According to DFT-r2SCAN, Al16Pd7Ti6(100) surface (Fm-3m) has an E_vac − E_F of 4.48 eV.
According to DFT-r2SCAN, the (112) surface of Zr2Ir (I4/mcm) has an E_vac − E_F of 3.80 eV.
According to DFT-r2SCAN, the (20-1) surface of OsGe2 (C2/m) has an E_vac − E_F of 4.90 eV.
According to DFT-PBEsol, the (130) surface of NdRhIn2 (Cmcm) has an E_vac − E_F of 3.89 eV.
At the DFT-r2SCAN level, the (112) surface of FeNiPt6 (P4/mmm) shows an E_vac − E_F of 5.29 eV.
At the DFT-r2SCAN level, InPd2Ba(110) surface (Pnma) shows an E_vac − E_F of 3.19 eV.
At the r²SCAN+rVV10 level, CaGeN(110) surface (P4/nmm) shows an E_vac − E_F of 2.94 eV.
According to DFT-r2SCAN, CuZr2GeSi3(041) surface (Cmcm) has an E_vac − E_F of 4.83 eV.
According to DFT-r2SCAN, the (221) surface of Ti3InO (Pm-3m) has an E_vac − E_F of 3.92 eV.
At the DFT-r2SCAN level, TiNiSi-type NiMnSi(112) surface shows an E_vac − E_F of 4.69 eV.
According to DFT-r2SCAN, Pt2BaS3(103) surface (P4_12_12) has an E_vac − E_F of 4.61 eV.
At the DFT-r2SCAN level, A15 HgTi3(210) surface (Pm-3n) shows an E_vac − E_F of 3.96 eV.
At the DFT-r2SCAN level, the (112) surface of BaCo5As3 (Cmcm) shows an E_vac − E_F of 3.94 eV.
At the DFT-r2SCAN level, L12 PtNi3(211) surface (Pm-3m) shows an E_vac − E_F of 4.69 eV.
At the DFT-r2SCAN level, the (310) surface of FeRh6B3 (Cmc21) shows an E_vac − E_F of 4.94 eV.
At the DFT-r2SCAN level, Sn3Zr5Si(0001) surface (P6_3/mcm) shows an E_vac − E_F of 3.46 eV.